| Compound | Theory | Energy change in the hop [eV] |
|---|---|---|
| Si⁰–Si²⁺–O diffusion pathway for arsenic at the interface between (001) silicon and SiO2 (model A, entry 32: Si–Si = 2.36 Å, Si–O–Si = 142°) subjected to -1.2% strain | r2SCAN (VASP, relaxed, arrangements: 10) | 0.330 |